* Ti4Cr2Ge5 in Ibam, u: 5.9, double counting: fixed, bands: pbesol, kelvin: 600: PBEsol+DMFT at 600 K with U = 5.9 eV and a fixed double counting magnetic-ion share of the DMFT DOS at the gap edge where that share is smaller (0 if gapless or if a wide band sets the gap) 0.00 %
* cubic BaSrMgTeO6 in F-43m: DFT-r2SCAN ΔHf -2.52 eV atom⁻¹
* tetragonal ordered Ge0.5Si0.5S2 in I-4: DFT-r2SCAN mass density 2.72 g cm⁻³, energy relative to competing phases 9 meV atom⁻¹, energy of cohesion 3.97 eV atom⁻¹
* orthorhombic TiV2C2 (010) in Immm: DFT-r2SCAN surface formation energy 2.35 J/m2